First-principles data

BLYP predicts that the bronze-phase TiO₂ (1 0 0) surface (5.8 Å film) has an ionisation energy of 7.56 eV. Measurements on TiO2 (anatase, I41/amd) find an ionisation energy of 7.3 eV (valence band maximum relative to vacuum).
PBE+D3(BJ) predicts that Cl at the S position (Cl_S) in MoSSe in R3m (under -3% of biaxial strain in the (0001) plane (on the ordered crystal's own axes), 11.1% Cl) has a cell parameter a of 3.120 Å, a c-axis length of 18.80 Å, an average distance from the impurity site to the 3 nearest atoms of 2.454 Å and a volume change per atom of 0.367 %.
DFT-PBE predicts that NiCuAl in P3m1 has a volume of 12.6 A^3/atom.
DFT-PBEsol predicts that Nb₂AsP in Imm2 has an E_form of -0.93 eV atom⁻¹.
DFT-PBEsol predicts that the alpha-ZnCl₂ (1 1 0) surface (9.7 Å film) has an electron affinity (EA) of 3.90 eV.
revTPSS predicts that Zn₄Sn₂SiGeN₈ in P1 has a mh* (harmonic average over directions) of 0.407 m_0.
DFT-PBE gives B at the C position (B_C) in SiC in Imm2 (under +2.25% of biaxial strain in the (110) plane, 1 in 16) a cell parameter a of 3.095 Å, a lattice constant b of 3.166 Å, a c-axis length of 4.478 Å, an average distance from the impurity site to the 4 nearest atoms of 1.968 Å and a volume change per atom of 0.493 %.
DFT-PBE predicts that ThCr2Si2-type BaFe₂As₂ (remark: doubtful) has an average DOS within approximately ±0.2 eV of the Fermi level of 0.682 states/eV per atom.
B3LYP gives Pb at the Bi position (Pb_Bi) (site 3 of 4) in Bi₄I₃Br in Cm (1 in 12) (remark: doubtful) a calculated largest Eg near the Fermi energy of 0.856 eV.
DFT-HSE06 predicts that the InGaS₃ (1 1 0) surface in C2/m (11.0 Å film) has an ionisation energy of 6.17 eV.
PET-MAD-S 1.6 (machine-learned potential) predicts that Cd2ZnHgSe4 in Pc has an E_form of -0.65 eV atom⁻¹.
DFT-PBE predicts that Be₂Cd₄ZnHgSe₈ in Cm has an average nearest-neighbor distance around Zn (CN = 4) of 2.553 Å and an average nearest-neighbor distance around Hg (CN = 4) of 2.710 Å.